Calculations on rhombohedral ordered Mg0.8Cd0.2Te in R3m with r2SCAN with spin-orbit coupling yield a valley splitting Δv of the valence band edge at the r²SCAN level of 0.000 meV. With r2SCAN with spin-orbit coupling, we obtain for Tl4WO5 in P21 a valley splitting Δv of the valence band edge at the r²SCAN level of 0.000 meV. Calculations on tetragonal SnCaSr2Se4 in P4/mmm with r2SCAN with spin-orbit coupling yield a valley splitting Δv of the valence band edge at the r²SCAN level of 0.000 meV. With r2SCAN with spin-orbit coupling, we obtain for Ta2RhIrSn2 in I-42d a valley splitting Δv of the valence band edge at the r²SCAN level of 0.000 meV.